First-principles data

trigonal Ga<sub>2</sub>In<sub>2</sub>As<sub>3</sub>Sb (P3m1, #156), pressurized to 1.5 GPa / r²SCAN / computed band gap: 0.0 eV
cubic GaIn (Fd-3m, #227) / r²SCAN / computed band gap: 0.0 eV
trigonal Al<sub>3</sub>GaP<sub>4</sub> (P3m1, #156), in the unit cell of GaAl<sub>3</sub>As<sub>4</sub> / LDA / computed band gap: 1.4 eV
B3As2Sb (Imm2) / GGA-PBEsol / computed band gap: 0.7 eV
tetragonal HgCu<sub>2</sub>Sr<sub>2</sub>O<sub>2</sub>Se<sub>2</sub> (I4/mmm, #139) / HSE / computed band gap: 0.0 eV
hexagonal AlRhCa (P-62m, #189) / GGA-PBEsol / computed band gap: 0.0 eV
delafossite CuAlO2 (R-3m), -2% uniaxial strain along [0001] / HSE / computed band gap: 3.7 eV
monoclinic Ge<sub>7</sub>Si (Cm, #8), under +2.25% shear between [100] and [010] / HSE / computed band gap: 0.7 eV
cubic AlCuCo<sub>2</sub> (Fm-3m, #225) / HSEsol / computed band gap: 0.0 eV
trigonal Zn<sub>8</sub>SeTe<sub>7</sub> (P3m1, #156), under biaxial strain of -3% in the (10-10) plane / HSE / computed band gap: 1.5 eV
tetragonal YLa<sub>2</sub>MgN (P4/mmm, #123), in the unit cell of MgLa<sub>2</sub>InN / PBEsol+SOC / computed band gap: 0.0 eV
Ir4Ga4AlB (C2/m) / HSE / computed band gap: 0.0 eV
monoclinic AlCuSTe (Cc, #9), under biaxial strain of +1% in the (001) plane / v2-sregTM / computed band gap: 1.6 eV
tetragonal ZrHf<sub>3</sub>CN<sub>2</sub> (I4mm, #107), in the unit cell of Hf<sub>3</sub>NbCN<sub>2</sub> / HSE / computed band gap: 0.0 eV
rhombohedral SnY<sub>2</sub>CaO<sub>6</sub> (R3, #146) / HSE / computed band gap: 5.3 eV
orthorhombic Ag<sub>2</sub>AcBS<sub>4</sub> (I222, #23) / AM05 / computed band gap: 0.7 eV
AlGaSb2 (R3m), 4 + 4 superlattice / r²SCAN / computed band gap: 0.8 eV
tetragonal Al<sub>2</sub>CdO<sub>4</sub> (P-42m, #111) / GGA-PBEsol / computed band gap: 2.3 eV
trigonal RuInAgH<sub>6</sub> (P312, #149), in the unit cell of KInRuH<sub>6</sub> / mTASK (remark: doubtful: a control may not isolate what it is meant to, or may not be quite as described) / computed band gap: 0.9 eV
chalcopyrite InCuS<sub>2</sub> (I-42d, #122) / r²SCAN / computed band gap: 0.4 eV [measured: band gap 1.55 eV (bulk)]
hexagonal Gd<sub>2</sub>O<sub>3</sub> (P-3m1, #164) / HISS / computed band gap: 6.1 eV [measured: Gd2O3 (cubic, Ia-3): band gap 5.4 eV]
tetragonal HfOS (P4/nmm, #129) / HSE / computed band gap: 1.9 eV
tetragonal BiTi<sub>2</sub> (I4/mmm, #139), ε<sub>biax</sub> = +3% in the (100) plane, all other strains zero / TPSS / computed band gap: 0.0 eV
K2NaLuF6 (I4/m) / HSE / computed band gap: 8.6 eV